r²SCAN+D4 gives the (0 1 0) facet of GeTe4Ti [Cmc2_1, orthorhombic] a surface energy σ of 0.15 J/m².
r²SCAN+rVV10 gives the (0001) facet of Bi2O6Sr [P-31m, trigonal] a surface energy σ of 0.87 J/m².
r²SCAN+rVV10 gives the (21-31) facet of Sn15Te16Ti [Im-3m, cubic] a surface energy σ of 0.41 J/m².
r2SCAN gives the (12-1) surface of Li2Mg2Ag5 [P-1] a surface energy σ of 0.88 J/m².
PBEsol predicts that the (2 2 1) facet of Hf2Si2Ti [P4/mbm, tetragonal] has a surface energy σ of 2.35 J/m².
r2SCAN gives the (2 1 0) facet of CoNiV6 [Pm-3, cubic] (spin-unpolarized) a surface energy σ of 3.13 J/m².
r2SCAN predicts that the (10-1) surface of Pb16MnZr15O48 [P1] (remark: may be polar) has a surface energy σ of 1.05 J/m².
r2SCAN gives the (1 0 3) facet of Ag2Sn2Sr [I4/mmm, tetragonal] a surface energy σ of 0.60 J/m².
r²SCAN+U+rVV10 gives the (01-12) facet of delafossite CrCuO2 a surface energy σ of 1.39 J/m².
r2SCAN gives the (0 1 1) facet of Ag4Al4Sc3 [Immm, orthorhombic] a surface energy σ of 1.28 J/m².
r2SCAN predicts that the (0001) facet of PbS2Ti [R-3m, rhombohedral] has a surface energy σ of 0.33 J/m².
r²SCAN+U predicts that the (112) surface of LiLa3MnO7 [P21/m] has a surface energy σ of 1.20 J/m².
r2SCAN gives the (3 1 -1) facet of F40In7Mg8Ru [C2, monoclinic] (remark: may be polar) a surface energy σ of 0.70 J/m².
r²SCAN+rVV10 gives the (010) surface of Mg4Te3S [Pmm2] a surface energy σ of 0.49 J/m².
r2SCAN gives the (3 0 1) facet of Ag8Se [I4/mmm, tetragonal] a surface energy σ of 0.74 J/m².
r²SCAN+rVV10 gives the (201) surface of Pb5Bi4 [C2/m] (remark: perhaps lowered by a distortion) a surface energy σ of 0.47 J/m².
r2SCAN predicts that the (0 0 1) facet of Ba2Cu2O3 [C2/m, monoclinic] has a surface energy σ of 0.57 J/m².
r2SCAN gives the (11-22) surface of LiNi6Ga6 [P6/mmm] (no spin) a surface energy σ of 1.60 J/m².
r2SCAN predicts that the (110) surface of LaCu5Sn [Pnma] has a surface energy σ of 1.26 J/m².
r2SCAN gives the (20-1) surface of Zr8C2N3 [C2/m] a surface energy σ of 2.15 J/m².
r2SCAN gives the (100) surface of NiGaSn [F-43m] (no spin) a surface energy σ of 1.26 J/m².
r2SCAN gives the (411) surface of TiPt8 [I4/mmm] a surface energy σ of 2.00 J/m².
r²SCAN+rVV10 predicts that the (112) surface of Ti5N2 [C2/c] has a surface energy σ of 2.51 J/m².
r2SCAN gives the (1 0 0) facet of GeMgNa2O4 [I-4, tetragonal] (remark: perhaps lowered by a distortion) a surface energy σ of 1.09 J/m².
r2SCAN gives the (041) surface of Sc3Ni2Si3 [Cmcm] (no spin) a surface energy σ of 1.56 J/m².
r2SCAN predicts that the (2 1 0) facet of GaGd3N [Pm-3m, cubic] has a surface energy σ of 1.30 J/m².
r²SCAN+rVV10 predicts that the (021) surface of ScAl7N8 [Cm] has a surface energy σ of 2.32 J/m².
r²SCAN+rVV10 predicts that the (310) surface of BaCaSb3 [Pnna] has a surface energy σ of 0.52 J/m².
r²SCAN+rVV10 gives the (111) surface of Ag2CuSbTe4 [I-42m] a surface energy σ of 0.38 J/m².
r2SCAN predicts that the (1 1 0) facet of CdPd3Zr2 [P4mm, tetragonal] has a surface energy σ of 1.43 J/m².
r2SCAN predicts that the (1 0 3) facet of CaCuPd [Imma, orthorhombic] has a surface energy σ of 1.10 J/m².
r2SCAN predicts that the (1 1 -1) facet of C2Hf2Nb [C2/c, monoclinic] has a surface energy σ of 2.42 J/m².